DFT results

Calculations on the reaction 4 MoOCl3(g) → Mo(s) + 3 MoCl4(g) + 2 O2(g) with RPBE//rev-vdW-DF2 (remark: this method missed its lab check, putting depositions too far uphill) yield an E_elec(products) − E_elec(reactants) of 9.95 eV, a reaction free energy ΔG(T = 200 °C, p_i = 1 bar for each gas) of 9.63 eV, a reaction free energy ΔG(T = 300 °C, p_i = 1 bar for each gas) of 9.58 eV and a reaction free energy ΔG(T = 400 °C, p_i = 1 bar for each gas) of 9.52 eV.